When one Ar atom in amorphous CaMgSi2O6 (at one cell's bottleneck, in a ring of 1 Ca, 2 Mg, 3 Si and 6 O atoms, centred 1.53 Å from the nearest atom of the undisturbed glass, closest contact Ar to O 2.50 Å) is calculated with PBE0-D3(BJ) on r2SCAN+rVV10 geometries (remark: not checked against measurements; a learned potential made the glass; bonds of the glass change), the gas permeation barrier, taken as the maximum insertion energy along the easiest path through the glass with respect to the free gas is 3.39 eV and the overall diffusion barrier along the optimal minimum-energy path (MEP) through the glass, referenced to the lowest-energy site is 2.72 eV.